Simulation summary

At the r²SCAN level, rhombohedral InGa4PAs4 (R3m) (2 GPa) shows a computed band gap of 0.7 eV.
At the vdW-DF2 level, BaTiAs2 (P63/mmc) (on the lattice of BaHfAs2) shows a density of states within about 0.2 eV of the Fermi level of 0.362 states/eV per atom.
At the PBEsol level, BaNaNiF6 (C2) (on the lattice of BaCuNiF6) shows a magnetic moment of 0.1 μB/atom.
At the HSE06+D3 level, monoclinic C3H8ClNO4 (P2_1/c) (2 GPa) shows a longest distance from N to its first shell of neighbours of 1.028 Å and a change in volume of -9.070 %.
At the PET-OMAD-S (machine-learned potential) level, orthorhombic Cu2SiSe3 (Cmc2_1) (remark: without LO-TO splitting) shows a highest zone-center phonon of 417 cm-1.
At the SOGGA level, orthorhombic Zr3Ni4Ge4 (Immm) shows a density of states within about 0.4 eV of the Fermi level of 0.446 states/eV per atom.
At the r²SCAN level, orthorhombic Ag2MnGaSe4 (Fmm2) shows a magnetic moment of 0.5 μB/atom.
According to r²SCAN, trigonal Nb3TiSi2Sn2 (P-3m1) (ordered, space group P-3m1, 20% unlike pairs) has a density of states within about 0.4 eV of the Fermi level of 0.508 states/eV per atom and an energy relative to the P3m1 order of 1.117 meV/atom.